YSn3Sb4 in Pm-3m | PET-OMAD-S (machine-learned potential) | shear modulus (Hill average) 18.29 GPa | Young's modulus (Hill average) 49.21 GPa | highest zone-centre vibration of the computed cell 170.3 cm⁻¹ | Poisson's ratio (Hill average) 0.345
orthorhombic LaAgPt₂In₂ in Cccm | PET-OMAD-S (machine-learned potential) | shear modulus (Hill average) 41.94 GPa | Young's modulus (Hill average) 112.0 GPa | Poisson's ratio (Hill average) 0.336 | longitudinal speed of sound in a polycrystal 3.839 km/s | transverse speed of sound in a polycrystal 1.910 km/s | elastic Debye temperature 231.8 K
orthorhombic Sr₃BrCl₅ in Amm2 | PET-OMat-S (machine-learned potential) | shear modulus (Hill average) 12.27 GPa | Young's modulus (Hill average) 31.49 GPa | Poisson's ratio (Hill average) 0.283 | longitudinal speed of sound in a polycrystal 3.469 km/s | transverse speed of sound in a polycrystal 1.908 km/s | elastic Debye temperature 207.4 K
tetragonal CuZn₂AlSe₄ in I4̄2m | PET-OMat-S (machine-learned potential) | shear modulus (Hill average) 28.70 GPa | Young's modulus (Hill average) 74.21 GPa | elastic constant C11 83.82 GPa | elastic constant C12 47.32 GPa | elastic constant C13 47.80 GPa | elastic constant C33 83.74 GPa